Simulation summary

We ran DFT-r2SCAN on orthorhombic Sr2Rh5Cu5 in Pmmm and found that its E_form is -0.13 eV/atom.
We ran r2SCAN+U on triclinic Mn4(P4O13)(PO4)(P2O7) in P-1 and found that its E_form is -2.29 eV/atom.
When monoclinic lithium europium tetraphosphate (LiEuP4O12) in C2/c is calculated with DFT-r2SCAN, the E_form is -2.57 eV/atom.
When triclinic C44H24N4 in P-1 is calculated with r2SCAN+rVV10, the E_form is 0.09 eV/atom.